Compound	Case	Theory	Remark	Result
alpha-TeO2	Ca incorporated on the Te sublattice	hybrid DFT (HSE06)	-	distance from the Ca atom to its nearest neighbour, O (charge 0) 2.26 Å; displacement of the Ca atom from the lattice site (charge 0) 0.46 Å; distance from the Ca atom to its nearest neighbour, O (charge -2) 2.25 Å; displacement of the Ca atom from the lattice site (charge -2) 0.38 Å
rhombohedral BaTiO3	Ca incorporated on the Ba sublattice	DD-RSH-CAM	this charge state isn't settled	distance from the Ca atom to its nearest neighbour, O (charge +4) 2.36 Å; displacement of the Ca atom from the lattice site (charge +4) 0.51 Å
ferroelectric SrBi2Ta2O9	Ca incorporated on the Bi sublattice	DFT (r2SCAN)	-	distance from the Ca atom to its nearest neighbour, O (charge +1) 2.27 Å; displacement of the Ca atom from the lattice site (charge +1) 0.48 Å; distance from the Ca atom to its nearest neighbour, O (charge -1) 2.32 Å; displacement of the Ca atom from the lattice site (charge -1) 0.01 Å